{"compound": "HgZn3S3Te", "space_group": "Cm, #8", "system": "neutral Hg monovacancy, 32 atoms per supercell", "method": "RS-DDH", "remark": "doubtful", "calculated widest gap near the Fermi level [eV]": 0.222, "net spin moment of the cell [μB]": 0.000, "largest spin moment on one atom [μB]": 0.076}
{"compound": "MnFe", "space_group": "P-6m2, #187", "method": "DFT-PBEsol", "density of states within about 0.4 eV of the Fermi level [states/eV per atom]": 1.155}